{"compound": "α-quartz SiO2(0001) hydroxylated with 9.7 geminal silanols per square nanometre", "system": "reaction O-H* + AlMe3 → O-AlMe2* + CH4 (first ligand exchange), 1.44 nm² cell", "method": "rev-vdW-DF2//r2SCAN+rVV10", "remark": "r2SCAN+rVV10 missed its lab check on barriers", "activation barrier (from the adsorbed state) [eV]": 0.52, "transition-state energy (relative to the separated reactants) [eV]": -0.32, "reverse barrier (from the adsorbed products) [eV]": 1.74, "overall barrier (largest rise from any state to a later one, desorption included) [eV]": 0.52}